Simulation summary

With r2SCAN with semicore states, we obtain for an O atom (bonded to 2 Ga and 1 Zn at 1.82 to 1.94 Å) in amorphous phase of In-Ga-Zn-O with 2:3:1 cation stoichiometry (defect-free, quenched sample 3) (remark: such values missed their lab check; a learned potential made the glass; the sign means little, as η is near 1) a quadrupole coupling C_Q of ¹⁷O of -4.44 MHz.
Calculations on an O atom (bonded to 1 Ga and 2 Zn; 3.63 Å from the defect) at an O vacancy holding two H (charge 0; as two H on metals; the missing O was bonded to 1 In, 1 Ga and 1 Zn; nearest metals Zn at 2.1 Å, Ga at 2.2 Å, In at 2.6 Å, Ga at 2.8 Å and Zn at 3.1 Å) in amorphous phase of In-Ga-Zn-O with 1:4:1 cation stoichiometry with r2SCAN (remark: such values missed their lab check; a learned potential made the glass) yield a quadrupole coupling C_Q of ¹⁷O of -3.48 MHz and a field-gradient asymmetry η of 0.86.
With r2SCAN with semicore states, we obtain for an O atom (bonded to 3 Ga at 1.82 to 1.97 Å) in In-Ga-O in the amorphous phase (In:Ga at. ratio 1:5) (defect-free, quenched sample 4) (remark: such values missed their lab check; a learned potential made the glass) a quadrupole coupling C_Q of ¹⁷O of 4.68 MHz.
With LAK on r2SCAN geometries, we obtain for an O atom (bonded to 2 In and 1 Ga; 3.90 Å from the defect) at an O vacancy (charge +2; the missing O was bonded to 2 In and 2 Zn; nearest metals Zn at 2.2 Å, In at 2.5 Å, Zn at 2.6 Å, In at 2.7 Å and Zn at 3.6 Å) in amorphous In-Ga-Zn oxide (In:Ga:Zn = 3:1:1) (remark: such values missed their lab check; a learned potential made the glass) a quadrupole coupling C_Q of ¹⁷O of 5.64 MHz.
With LAK on r2SCAN geometries, we obtain for an O atom (bonded to 1 In and 2 Ga; 3.51 Å from the defect) at interstitial H (charge +1; as a hydroxyl; nearest metals In at 2.7 Å, In at 2.7 Å, In at 2.8 Å, Ga at 3.0 Å and Ga at 3.4 Å) in In-Ga-O in the amorphous phase (In:Ga at. ratio 1:1) (remark: such values missed their lab check; a learned potential made the glass; the sign means little, as η is near 1) a quadrupole coupling C_Q of ¹⁷O of -4.01 MHz.
Calculations on an O atom (of a hydroxyl; neighbours Ga at 1.89 Å (which has 4 O), In at 2.33 Å (6 O), In at 2.35 Å (6 O); H at 1.003 Å; 1.0 Å from the defect) at interstitial H (charge +1; as a hydroxyl; nearest metals Ga at 2.3 Å, In at 2.4 Å, Ga at 2.6 Å, In at 3.0 Å and In at 3.4 Å) in In-Ga-O in the amorphous phase (In:Ga at. ratio 2:1) with r2SCAN (remark: such values missed their lab check; a learned potential made the glass; the sign means little, as η is near 1) yield a quadrupole coupling C_Q of ¹⁷O of -4.54 MHz and a field-gradient asymmetry η of 0.91.
With LAK on r2SCAN geometries, we obtain for an O atom (bonded to 1 In and 3 Zn; to 1 In and 2 Zn without the defect; 3.00 Å from the defect) at an O vacancy holding two H (charge 0; as two H on metals; the missing O was bonded to 1 Ga and 3 Zn; nearest metals Zn at 1.9 Å, Zn at 2.0 Å, Zn at 2.5 Å, Ga at 3.2 Å and Zn at 3.3 Å) in amorphous phase of In-Ga-Zn-O with 2:1:3 cation stoichiometry (remark: such values missed their lab check; a learned potential made the glass) a quadrupole coupling C_Q of ¹⁷O of 3.81 MHz.
Calculations on an O atom (bonded to 1 In, 1 Ga and 2 Zn; 2.89 Å from the defect) at an O vacancy with one H 3.2 Å away (charge -1; as H on metal; the missing O was bonded to 2 In, 1 Ga and 1 Zn; the metals nearest to the vacant site are Ga at 1.5 Å, In at 1.9 Å, In at 2.1 Å, Ga at 3.7 Å and In at 3.8 Å) in amorphous phase of In-Ga-Zn-O with 4:1:1 cation stoichiometry with HSE06 on r2SCAN geometries (remark: such values missed their lab check; a learned potential made the glass; it may ionize in a larger cell; metals trap two of the electrons, and in HSE06 such forms are almost never as stable as charge +1; includes a lasting rearrangement of the glass) yield a quadrupole coupling C_Q of ¹⁷O of -2.72 MHz.
With HSE06 on r2SCAN geometries, we obtain for an O atom (bonded to 4 Zn; 3.74 Å from the defect) at interstitial H (charge +1; as a hydroxyl; nearest metals Zn at 2.3 Å, Zn at 2.4 Å, Zn at 2.5 Å, Zn at 2.6 Å and Zn at 3.1 Å) in In-Zn-O in the amorphous phase (In:Zn at. ratio 1:5) (remark: such values missed their lab check; a learned potential made the glass) a quadrupole coupling C_Q of ¹⁷O of -3.56 MHz.
Calculations on an O atom (bonded to 2 In and 2 Zn; 3.02 Å from the defect) at an O vacancy with one H 2.6 Å away (charge -1; as H on metal; the missing O was bonded to 2 In and 2 Zn; the metals nearest to the vacant site are In at 1.6 Å, In at 1.9 Å, Zn at 2.6 Å, Zn at 2.7 Å and Zn at 2.9 Å) in amorphous phase of In-Ga-Zn-O with 5:1:6 cation stoichiometry with LAK on r2SCAN geometries (remark: such values missed their lab check; a learned potential made the glass; it may ionize in a larger cell; metals trap two of the electrons, and in HSE06 such forms are almost never as stable as charge +1) yield a quadrupole coupling C_Q of ¹⁷O of -1.86 MHz.
Calculations on an O atom (bonded to 1 In and 3 Zn; 2.60 Å from the defect) at interstitial H (charge -1; as a hydroxyl; nearest metals Zn at 2.5 Å, Zn at 2.7 Å, In at 2.8 Å, Zn at 2.8 Å and In at 3.1 Å) in In-Zn-O in the amorphous phase (In:Zn at. ratio 1:2) with r2SCAN (remark: such values missed their lab check; a learned potential made the glass; it may ionize in a larger cell; metals trap two of the electrons, and in HSE06 such forms are almost never as stable as charge +1; includes a lasting rearrangement of the glass) yield a quadrupole coupling C_Q of ¹⁷O of 4.35 MHz and a field-gradient asymmetry η of 0.20.
Calculations on an O atom (bonded to 4 Zn at 1.93 to 2.08 Å) in Ga-Zn-O in the amorphous phase (Ga:Zn at. ratio 1:5) (defect-free, quenched sample 6) with r2SCAN with semicore states (remark: such values missed their lab check; a learned potential made the glass) yield a quadrupole coupling C_Q of ¹⁷O of -1.96 MHz.
Calculations on an O atom (bonded to 2 In and 2 Zn; 3.39 Å from the defect) at interstitial H (charge +1; as a hydroxyl; nearest metals In at 2.6 Å, In at 2.7 Å, In at 3.0 Å, In at 3.1 Å and In at 3.1 Å) in amorphous In-Zn oxide (In:Zn = 2:1) with LAK on r2SCAN geometries (remark: such values missed their lab check; a learned potential made the glass; includes a lasting rearrangement of the glass; the sign means little, as η is near 1) yield a quadrupole coupling C_Q of ¹⁷O of -2.36 MHz.
Calculations on an O atom (bonded to 1 In, 1 Ga and 1 Zn; 1.80 Å from the defect) at interstitial H (charge +1; as a hydroxyl; nearest metals Zn at 2.3 Å, In at 2.6 Å, Ga at 2.8 Å, Zn at 2.9 Å and Ga at 2.9 Å) in amorphous In-Ga-Zn oxide (In:Ga:Zn = 1:3:2) with LAK on r2SCAN geometries (remark: such values missed their lab check; a learned potential made the glass; includes a lasting rearrangement of the glass) yield a quadrupole coupling C_Q of ¹⁷O of 3.52 MHz.
Calculations on an O atom (bonded to 4 Zn; 2.61 Å from the defect) at an O vacancy with one H 4.0 Å away (charge -1; as H on metal; the missing O was bonded to 2 In and 1 Ga; the metals nearest to the vacant site are Zn at 1.7 Å, In at 2.0 Å, In at 2.5 Å, Zn at 3.0 Å and Ga at 3.5 Å) in amorphous InGaZnO4 (cooled at 270 K/ps) with r2SCAN (remark: such values missed their lab check; a learned potential made the glass; it may ionize in a larger cell; metals trap two of the electrons, and in HSE06 such forms are almost never as stable as charge +1) yield a quadrupole coupling C_Q of ¹⁷O of -2.78 MHz and a field-gradient asymmetry η of 0.46.
Calculations on an O atom (bonded to 3 In and 1 Zn at 2.10 to 2.26 Å) in In-Zn-O in the amorphous phase (In:Zn at. ratio 1:3) (defect-free, quenched sample 5) with LAK on r2SCAN geometries (remark: such values missed their lab check; a learned potential made the glass) yield a quadrupole coupling C_Q of ¹⁷O of -1.96 MHz.
Calculations on an O atom (bonded to 2 Ga and 1 Zn; 2.72 Å from the defect) at an O vacancy holding two H (charge +2; as one H on metal and a hydroxyl; the missing O was bonded to 2 Ga and 2 Zn; nearest metals Ga at 1.7 Å, Ga at 2.3 Å, Zn at 2.4 Å, Zn at 2.5 Å and Ga at 3.5 Å) in Ga-Zn-O in the amorphous phase (Ga:Zn at. ratio 2:1) with r2SCAN (remark: such values missed their lab check; a learned potential made the glass) yield a quadrupole coupling C_Q of ¹⁷O of 4.81 MHz and a field-gradient asymmetry η of 0.66.
Calculations on an O atom (bonded to 3 Ga at 1.80 to 2.01 Å) (the lower in coupling of 2 such) in Ga-Zn-O in the amorphous phase (Ga:Zn at. ratio 5:1) (defect-free, quenched sample 6) with r2SCAN with semicore states (remark: such values missed their lab check; a learned potential made the glass) yield a quadrupole coupling C_Q of ¹⁷O of 4.25 MHz.
Calculations on an O atom (bonded to 3 In; 3.56 Å from the defect) at interstitial H (charge -1; as a hydroxyl; nearest metals In at 2.5 Å, In at 2.7 Å, In at 2.9 Å, In at 2.9 Å and In at 3.1 Å) in a-In₂O₃ with HSE06 on r2SCAN geometries (remark: such values missed their lab check; a learned potential made the glass; the structure isn't a minimum in HSE06; it may ionize in a larger cell; metals trap two of the electrons, and in HSE06 such forms are almost never as stable as charge +1) yield a quadrupole coupling C_Q of ¹⁷O of 5.89 MHz.
Calculations on an O atom (bonded to 1 Ga and 2 Zn at 1.81 to 1.95 Å) in amorphous phase of In-Ga-Zn-O with 1:1:4 cation stoichiometry (defect-free, quenched sample 5) with LAK on r2SCAN geometries (remark: such values missed their lab check; a learned potential made the glass) yield a quadrupole coupling C_Q of ¹⁷O of -4.15 MHz.
With r2SCAN, we obtain for an O atom (bonded to 3 Ga; 2.86 Å from the defect) at an O vacancy (charge +2; the missing O was bonded to 3 Ga; nearest metals Ga at 2.4 Å, Ga at 2.5 Å, Ga at 2.7 Å, Ga at 3.1 Å and Ga at 3.7 Å) in a-Ga₂O₃ (remark: such values missed their lab check; a learned potential made the glass; includes a lasting rearrangement of the glass) a quadrupole coupling C_Q of ¹⁷O of 6.16 MHz and a field-gradient asymmetry η of 0.35.
With r2SCAN, we obtain for an O atom (bonded to 1 Ga and 2 Zn; 2.93 Å from the defect) at an O vacancy (charge 0; the missing O was bonded to 2 In, 1 Ga and 1 Zn; nearest metals Ga at 1.6 Å, In at 1.9 Å, Zn at 2.3 Å, In at 2.7 Å and Ga at 3.0 Å) in amorphous phase of In-Ga-Zn-O with 1:1:2 cation stoichiometry (remark: such values missed their lab check; a learned potential made the glass; includes a lasting rearrangement of the glass) a quadrupole coupling C_Q of ¹⁷O of 4.72 MHz and a field-gradient asymmetry η of 0.58.
With r2SCAN, we obtain for an O atom (bonded to 3 Ga; 3.29 Å from the defect) at interstitial H (charge -1; as a hydroxyl; nearest metals Zn at 2.4 Å, Ga at 2.4 Å, Zn at 2.4 Å, Zn at 2.6 Å and Ga at 3.2 Å) in Ga-Zn-O in the amorphous phase (Ga:Zn at. ratio 1:1) (remark: such values missed their lab check; a learned potential made the glass; metals trap two of the electrons; includes a lasting rearrangement of the glass) a quadrupole coupling C_Q of ¹⁷O of 5.04 MHz and a field-gradient asymmetry η of 0.28.
With r2SCAN, we obtain for an O atom (bonded to 1 In and 3 Zn; 3.37 Å from the defect) at an O vacancy holding one H (charge -1; as H on metal; the missing O was bonded to 1 Ga and 3 Zn; nearest metals Zn at 1.5 Å, Ga at 1.7 Å, Zn at 2.0 Å, Zn at 2.3 Å and Ga at 3.5 Å) in amorphous phase of In-Ga-Zn-O with 1:3:6 cation stoichiometry (remark: such values missed their lab check; a learned potential made the glass; metals trap two of the electrons, and in HSE06 such forms are almost never as stable as charge +1) a quadrupole coupling C_Q of ¹⁷O of 1.50 MHz and a field-gradient asymmetry η of 0.67.
With HSE06 on r2SCAN geometries, we obtain for an O atom (bonded to 2 Ga and 1 Zn; 3.69 Å from the defect) at interstitial H (charge +1; as a hydroxyl; nearest metals Ga at 2.5 Å, Ga at 2.5 Å, Zn at 2.9 Å, In at 3.0 Å and In at 3.9 Å) in amorphous phase of In-Ga-Zn-O with 1:2:1 cation stoichiometry (remark: such values missed their lab check; a learned potential made the glass) a quadrupole coupling C_Q of ¹⁷O of 5.39 MHz.
Calculations on an O atom (bonded to 3 In and 1 Zn; 3.65 Å from the defect) at an O vacancy (charge +2; the missing O was bonded to 2 In and 1 Zn; nearest metals Zn at 1.9 Å, In at 2.2 Å, In at 2.3 Å, In at 3.2 Å and In at 3.5 Å) in amorphous phase of In-Ga-Zn-O with 10:1:1 cation stoichiometry with HSE06 on r2SCAN geometries (remark: such values missed their lab check; a learned potential made the glass; the sign means little, as η is near 1) yield a quadrupole coupling C_Q of ¹⁷O of 2.05 MHz.
Calculations on an O atom (bonded to 2 Ga and 1 Zn; to 1 Ga and 3 Zn without the defect; 3.47 Å from the defect) at an O vacancy holding one H (charge +1; as H on metal; the missing O was bonded to 1 Ga and 3 Zn; nearest metals Zn at 1.7 Å, Zn at 2.3 Å, Zn at 2.5 Å, Zn at 2.6 Å and Ga at 3.3 Å) in Ga-Zn-O in the amorphous phase (Ga:Zn at. ratio 1:2) with r2SCAN (remark: such values missed their lab check; a learned potential made the glass; includes a lasting rearrangement of the glass) yield a quadrupole coupling C_Q of ¹⁷O of 2.46 MHz and a field-gradient asymmetry η of 0.51.
With HSE06 on r2SCAN geometries, we obtain for an O atom (bonded to 2 In and 2 Ga; 3.66 Å from the defect) at interstitial H (charge +1; as a hydroxyl; nearest metals Ga at 2.5 Å, In at 2.6 Å, In at 2.9 Å, In at 3.0 Å and In at 3.1 Å) in amorphous In-Ga oxide (In:Ga = 3:1) (remark: such values missed their lab check; a learned potential made the glass) a quadrupole coupling C_Q of ¹⁷O of 2.16 MHz.
Calculations on an O atom (bonded to 3 In and 1 Zn; 2.82 Å from the defect) at an O vacancy (charge +2; the missing O was bonded to 1 In, 2 Ga and 1 Zn; nearest metals Zn at 2.2 Å, Ga at 2.3 Å, Ga at 2.4 Å, In at 2.5 Å and Zn at 3.4 Å) in amorphous phase of In-Ga-Zn-O with 3:1:2 cation stoichiometry with HSE06 on r2SCAN geometries (remark: such values missed their lab check; a learned potential made the glass) yield a quadrupole coupling C_Q of ¹⁷O of -3.23 MHz.
With r2SCAN with semicore states, we obtain for an O atom (bonded to 2 In and 1 Zn at 1.90 to 2.04 Å) in amorphous phase of In-Ga-Zn-O with 2:1:2 cation stoichiometry (defect-free, quenched sample 6) (remark: such values missed their lab check; a learned potential made the glass) a quadrupole coupling C_Q of ¹⁷O of 4.26 MHz.
Calculations on an O atom (bonded to 2 In and 1 Ga; 2.67 Å from the defect) at an O vacancy (charge +2; the missing O was bonded to 2 In and 2 Ga; nearest metals Ga at 2.3 Å, In at 2.4 Å, Ga at 2.4 Å, In at 2.4 Å and Ga at 3.3 Å) in amorphous In-Ga oxide (In:Ga = 1:2) with LAK on r2SCAN geometries (remark: such values missed their lab check; a learned potential made the glass) yield a quadrupole coupling C_Q of ¹⁷O of 4.06 MHz.